DFT results

CrMoSi$_{2}$(001) (P2$_{1}$), film thickness 4.7 Å by LDA (remark: doubtful: it includes the strain energy of another functional's geometry) -> surface formation energy 2.53 J/m2
HgCd$_{2}$S$_{2}$Te(11$\bar{2}$0) (P3m1), film thickness 8.6 Å by r2SCAN -> surface formation energy 0.23 J/m2
2H-CuInO2 (P63/mmc), (11-20) surface, 6.6 Å film by SevenNet-0+D3(BJ) (machine-learned potential) -> surface formation energy 0.99 J/m2
MgSiO$_{3}$ ilmenite(11$\bar{2}$0), film thickness 7.1 Å by SevenNet-0 (machine-learned potential) -> surface formation energy 1.26 J/m2
baddeleyite-type TaNO(001), film thickness 5.2 Å by TPSS (remark: doubtful: it includes the strain energy of another functional's geometry) -> surface formation energy 1.55 J/m2
TlBiSe2 (R-3m), (11-20) surface, 4.3 Å film by MACE-MPA-0 (machine-learned potential) -> surface formation energy 0.20 J/m2
InScN$_{2}$(11$\bar{2}$0) (P3m1), film thickness 5.3 Å by PET-OMat-S+D3(BJ) (machine-learned potential) -> surface formation energy 1.79 J/m2
HfSiO$_{4}$(010) (Cmmm), film thickness 13.0 Å by PET-OMat-S+D3(BJ) (machine-learned potential) -> surface formation energy 1.53 J/m2
WZrN$_{2}$O$_{2}$(010) (Pc), film thickness 5.1 Å by PET-MAD-S 1.6 (machine-learned potential) -> surface formation energy 0.45 J/m2
Al$_{2}$GeSiO$_{7}$(010) (Cm), film thickness 7.8 Å by PBEsol -> surface formation energy 1.67 J/m2
RhIr$_{3}$(100) (I4/mmm), film thickness 3.8 Å by PET-MAD-S 1.6 (machine-learned potential) -> surface formation energy 2.89 J/m2
AlInO$_{3}$(11$\bar{2}$0) (R3m), film thickness 11.4 Å by LDA (remark: doubtful: it includes the strain energy of another functional's geometry) -> surface formation energy 1.59 J/m2
orthorhombic Bi$_{2}$Se$_{3}$(001) (Pnma), film thickness 5.7 Å by MACE-MPA-0 (machine-learned potential) -> surface formation energy 0.21 J/m2
wurtzite MgO(10$\bar{1}$0) (P6$_{3}$mc), film thickness 11.5 Å by TPSS (remark: doubtful: it includes the strain energy of another functional's geometry) -> surface formation energy 1.32 J/m2 [expt.: MgO (Fm-3m): surface energy 1.2 J/m² (single crystal, solid-vapour)]
rutile-type ZrO$_{2}$(001), film thickness 6.5 Å by PBEsol -> surface formation energy 1.51 J/m2 [expt.: ZrO2 (monoclinic, P21/c): mean surface energy 3.4 J/m² (surface enthalpy, anhydrous surface, averaged over facets, calorimetry on nanoparticles)]
bcc Fe (Im-3m), (001) surface, 12.6 Å film by PBE (remark: doubtful: it includes the strain energy of another functional's geometry) -> surface formation energy 2.59 J/m2 [expt.: Fe (bcc, Im-3m): mean surface energy 2.1 J/m²]
Sc3InN4 (R-3m), (11-20) surface, 6.4 Å film by PBEsol -> surface formation energy 2.35 J/m2
Si$_{3}$C(11$\bar{2}$0) (R3m), film thickness 13.2 Å by r2SCAN -> surface formation energy 0.85 J/m2
NiPtGeSi(010) (P2$_{1}$/m), film thickness 5.3 Å by PBE (remark: doubtful: it includes the strain energy of another functional's geometry) -> surface formation energy 1.50 J/m2
CaHfPt2 (Amm2), (010) surface, 10.1 Å film by PBEsol (remark: doubtful: it includes the strain energy of another functional's geometry) -> surface formation energy 1.55 J/m2
Au(001), film thickness 16.3 Å by LDA (VWN) (remark: doubtful: it includes the strain energy of another functional's geometry) -> surface formation energy 1.36 J/m2 [expt.: Au (Fm-3m): mean surface energy 1.35 J/m² (solid-vapor interface)]
A-type Lu$_{2}$O$_{3}$(0001), film thickness 17.2 Å by PBE+D3(BJ) (remark: doubtful: it includes the strain energy of another functional's geometry) -> surface formation energy 1.03 J/m2
L12 MgAg$_{3}$(111), film thickness 4.8 Å by EAM (force field) -> surface formation energy 0.74 J/m2
NiPtW(010) (Imm2), film thickness 9.4 Å by PBE (remark: doubtful: it includes the strain energy of another functional's geometry) -> surface formation energy 2.96 J/m2
alpha-cristobalite SiO2 (P41212), (100) surface, 10.2 Å film by BLYP (remark: doubtful: it includes the strain energy of another functional's geometry) -> surface formation energy 1.85 J/m2 [expt.: SiO2 (amorphous): mean surface energy 0.259 J/m² (296 K, surface enthalpy, dried precipitated silica gel, heat of solution calorimetry)]
In$_{4}$CuAg(100) (I422), film thickness 10.3 Å by PBE -> surface formation energy 0.51 J/m2
GaInN$_{2}$(010) (Pmc2$_{1}$), film thickness 17.7 Å by PBEsol+D3(BJ) (remark: doubtful: it includes the strain energy of another functional's geometry) -> surface formation energy 1.86 J/m2
PtSTe(11$\bar{2}$0) (P3m1), film thickness 9.6 Å by PBEsol -> surface formation energy 1.02 J/m2
hcp Cu (P63/mmc), (11-20) surface, 3.8 Å film by PBE -> surface formation energy 1.50 J/m2 [expt.: Cu (Fm-3m): mean surface energy 1.65 J/m² (solid-vapour)]
IrO$_{2}$(001) (P4$_{2}$/mnm), film thickness 4.8 Å by SevenNet-0 (machine-learned potential) -> surface formation energy 1.81 J/m2
NbTaN(100) (P4/nmm), film thickness 7.8 Å by PBE (remark: doubtful: it includes the strain energy of another functional's geometry) -> surface formation energy 2.37 J/m2
Hg$_{2}$SSe(11$\bar{2}$0) (P3m1), film thickness 8.5 Å by SevenNet-l3i5 (machine-learned potential) -> surface formation energy 0.08 J/m2